DFT results

crystal  symmetry  case  theory  remark  result
tetragonal Cr2 Nb1 Ta3  P4/mmm, no. 123  fixed Ta₃NbMo₂ cell  SevenNet-0 (machine-learned potential)  without LO-TO splitting  highest zone-center phonon frequency 153 cm-1
alpha-oxygen (O)  -  under 4.5 GPa  HSE06+D3  -  net magnetic moment 1.00 μB/atom
monoclinic Ag2 C3 Cu1 N3 S3  Cm, no. 8  -  HSE06  -  mean distance from Cu to its nearest neighbour 1.938 Å; mean distance from Ag to its nearest neighbour 2.219 Å
WPt2  Immm  at 4 GPa  AM05  -  density of states within about 0.2 eV of the Fermi level 0.536 states/eV per atom; mean Fermi velocity 5.818 10⁵ m/s
monoclinic Br1 F1 Sn1  C2/m, no. 12  under 8 GPa  vdW-DF  -  volume 20.5 Å³/atom
hexagonal Cu2 Eu2 Ge1 Si1  P-6m2, no. 187  -  mBEEF  -  density of states within about 0.2 eV of the Fermi level 1.696 states/eV per atom; spin polarisation near the Fermi level 74.57 %; largest spin moment on one atom 6.595 μB
orthorhombic Mg3 O4 Zn1  Cmmm, no. 65  +2% equibiaxial strain in (001)  SCAN+rVV10  -  computed smallest direct gap 4.016 eV
tetragonal Au2 Ga1 Y3  P4/mmm, no. 123  -  MACE-MPA-0 (machine-learned potential)  -  formation energy -0.78 eV/atom
orthorhombic C1 Si4 Sn1  Imm2, no. 44  -  r2SCAN  without LO-TO splitting  highest zone-center phonon frequency 557 cm-1
trigonal Al2 Si2 Ti1  P-3m1, no. 164  -  PET-MAD-S 1.6 (machine-learned potential)  -  lowest optical phonon at the zone centre (negative if imaginary) 169.0 cm⁻¹
dreyerite (BiVO₄)  -  +1.5% equibiaxial strain in (001)  r2SCAN  -  lowest optical phonon at the zone centre (negative if imaginary) 47.34 cm⁻¹
tetragonal Mo1 O8 Pb1 Sr1 W1  I-4, no. 82  -  LDA  doubtful: it includes the strain energy of another functional's geometry  formation energy -2.55 eV/atom